Computed values

| Crystal | Symmetry | Case | Theory | Remark | Result |
|---|---|---|---|---|---|
| Nb4WC2N3 | P-6m2 | neutral Nb-on-W antisite, 40-atom cell | DFT (PBEsol) | - | density of states within about 0.4 eV of the Fermi level 0.339 states/eV per atom |
| tetragonal AuNiTi2 | P4mm | Pd incorporated on the Ni sublattice, 1-in-8 replacement | hybrid DFT (HSE06) | - | density of states within about 0.4 eV of the Fermi level 0.500 states/eV per atom |
| trigonal Bi2FeBa3O9 | P-3m1 | - | MS0 | - | density of states within about 0.4 eV of the Fermi level 0.102 states/eV per atom; spin polarisation near the Fermi level -6.30 %; largest spin moment on one atom 3.909 μB |
| orthorhombic ZrY3As4 | Cmmm | Ge incorporated on the As sublattice (next to 4 Y and 2 Zr), 1-in-16 replacement | hybrid DFT (HSE06) | - | density of states within about 0.4 eV of the Fermi level 0.182 states/eV per atom |
| hexagonal In3Zn2 | P63/mmc | Cd incorporated on the In sublattice (10-fold site), 1-in-18 replacement | DFT (r2SCAN) | - | density of states within about 0.4 eV of the Fermi level 0.349 states/eV per atom |
| tetragonal AlNb2 | I4/mcm | Zn incorporated on the Al sublattice, 1-in-16 replacement | DFT (PBEsol) | - | density of states within about 0.4 eV of the Fermi level 0.716 states/eV per atom |
| Mg4Ir2GeSi | P-6m2 | - | HSEsol | - | density of states within about 0.4 eV of the Fermi level 0.190 states/eV per atom |
| tetragonal Al5RuTaTi | P4/mmm | - | DFT (PBEsol) | - | density of states within about 0.4 eV of the Fermi level 0.641 states/eV per atom |
| rhombohedral Ni4CaO8 | R-3m | Sn incorporated on the Ni sublattice (site 1 of 2), 1-in-8 replacement | HSE12s | - | density of states within about 0.4 eV of the Fermi level 0.000 states/eV per atom; net spin moment of the cell 4 μB; largest spin moment on one atom 1.798 μB |
| PrNiZn | P-62m | - | MVS | doubtful: the cells may be in different spin or electronic states, so their differences needn't come from the stated change | density of states within about 0.4 eV of the Fermi level 1.253 states/eV per atom; spin polarisation near the Fermi level 52.33 %; largest spin moment on one atom 2.101 μB |
| GeSi8C3 | Pmm2 | neutral Si vacancy (site 2 of 5), 48-atom cell | DFT (PBEsol) | - | density of states within about 0.4 eV of the Fermi level 0.197 states/eV per atom |
| tetragonal RuPrSi | P4/nmm | Zr incorporated on the Pr sublattice, 1-in-8 replacement | hybrid DFT (HSE06) | - | density of states within about 0.4 eV of the Fermi level 0.568 states/eV per atom; spin polarisation near the Fermi level 7.99 %; net spin moment of the cell 15.88 μB; largest spin moment on one atom 2.217 μB |
| ε-FeSi-type nickel monosilicide | - | Bi incorporated on the Si sublattice, 1-in-16 replacement | DFT (LDA) | - | density of states within about 0.4 eV of the Fermi level 0.345 states/eV per atom |
| LaYSc2Zn2In2 | P-4m2 | - | r2SCAN+SOC | - | density of states within about 0.4 eV of the Fermi level 0.721 states/eV per atom |
| tetragonal Sn2Al2Ba | P4/nmm | neutral Sn on the Al site (4-fold site), 30 atoms per supercell | r2SCAN+SOC | - | density of states within about 0.4 eV of the Fermi level 0.337 states/eV per atom |
| tetragonal AlIn2Sc5 | I4/mmm | - | r2SCAN+SOC | - | density of states within about 0.4 eV of the Fermi level 1.082 states/eV per atom |
| Ta8Cr | I4/mmm | neutral Ta vacancy (8-fold site), 27-atom cell | HISS | - | density of states within about 0.4 eV of the Fermi level 0.933 states/eV per atom |
| Hf5Ge3N | P63/mcm | - | DFT (PBEsol) | - | density of states within about 0.4 eV of the Fermi level 0.389 states/eV per atom |
| tetragonal In5CoLa | P4/mmm | Fe incorporated on the Co sublattice, 1-in-4 replacement | r2SCAN+rVV10 | doubtful | density of states within about 0.4 eV of the Fermi level 0.485 states/eV per atom; spin polarisation near the Fermi level 0.30 %; net spin moment of the cell 1.472 μB; largest spin moment on one atom 2.651 μB |
| La2Au3Zn6 | P31m | neutral Zn vacancy (8-fold site), 33-atom cell | r2SCAN+D4 | - | density of states within about 0.4 eV of the Fermi level 0.558 states/eV per atom |
| tetragonal ordered W0.6Mo0.4Si2 | I4/mmm | As incorporated on the Si sublattice (site 3 of 5), 5% As-doped | hybrid DFT (HSE06) | - | density of states within about 0.4 eV of the Fermi level 0.121 states/eV per atom |
| Zr7CN6 | C2/m | neutral Zr vacancy (site 3 of 4), 42-atom cell | GAM | - | density of states within about 0.4 eV of the Fermi level 0.289 states/eV per atom |
| rhombohedral GaV2C | R3m | - | DFT (PBEsol) | - | density of states within about 0.4 eV of the Fermi level 0.530 states/eV per atom |
| cubic titanium trialuminide | - | Pb incorporated on the Ti sublattice, 12.5% Pb-doped | hybrid DFT (HSE06) | - | density of states within about 0.4 eV of the Fermi level 0.442 states/eV per atom |